Cs2Ni3PdTe4 (space group C222) by r2SCAN -> calculated electronic band gap 0.00 eV